r2SCAN+rVV10 predicts that the reaction Ru(cymene)(chd) → C16H21Ru* + H* (by C-H scission; Ru(cymene)(chd) = (1,3-cyclohexadiene)(p-cymene)ruthenium) at a full inhibitor layer of bis(dimethylamino)dimethylsilane (bound by SiMe2(NMe2)2 → SiC6H17N2* + ½ H2; 1.9 per nm²), less one molecule per cell, on clean (0001) surface of ruthenium (simulation cell cross-section 1.57 nm²) (remark: not checked against measurements; a spectator ligand has slipped on or left its metal) has an adsorbed-product state energy with respect to the isolated reactants of -1.72 eV.
RPBE//rev-vdW-DF2 gives scission of surface-bound CH3OH into surface-bound CH3 and OH on Mo(111) (remark: not checked against measurements) a ΔE_r (each adsorbed species calculated separately) of -1.29 eV.
RPBE//rev-vdW-DF2 gives the elementary step CH2NH* + * → CHNH* + H* on Rh(111) (remark: not checked against measurements) a ΔE_r (each adsorbed species calculated separately) of -0.16 eV.
RPBE//rev-vdW-DF2 predicts that the reaction SiFI* → SiI* + F* on Ru/Si-terminated CsCl-type RuSi(110) (remark: not checked against measurements) has a ΔE_r (each adsorbed species calculated separately) of 0.52 eV.
rev-vdW-DF2 on r2SCAN+rVV10 geometries predicts that the reaction Si-O + HF → Si-F + H-O of one molecule with one Si-O bond in amorphous SiO2 (mean over 3 typical bonds) (remark: the same calculation in r2SCAN+rVV10 missed its lab check on reaction energies; a learned potential made the glass) has an energy change on reaction, starting from the free gas and the gas-free glass (negative when favoured) of 0.28 eV.
rev-vdW-DF2 predicts that the elementary step SiCl3CH3* + * → SiCl2CH3* + Cl* on Ir(111) (remark: not checked against measurements) has a ΔE_r (each adsorbed species calculated separately) of -1.38 eV.
r2SCAN+rVV10 gives the etch step *Hf + *OH + HCl(g) + H2O(g) → *Hf-Cl + H2O(g) + H2O(g) (HCl turning OH into H2O, with H2O as the proton's relay) on monoclinic HfO2(001) after amination, with 3.8 bridging NH2 and 3.8 bridging OH per nm² (1.06 nm^2 surface supercell) (remark: not checked against measurements; other bonds change too; the surface is metastable, as it has a lower form) an overall reaction energy, separated reactants to separated products of 0.80 eV, an energy change from the separated reactants to the products as adsorbed, desorption not included of -1.91 eV and an E_des,total (both gaseous products) of 2.71 eV.
rev-vdW-DF2 gives the reaction SiI3OC(CH3)(CHC(CH3)(O))* → acac* + SiI3* on Ni/Si-terminated NiSi(111) (acac: acetylacetonate) (remark: not checked against measurements; a lower, chelated state may have been missed) a ΔE_r (each adsorbed species calculated separately) of -1.19 eV.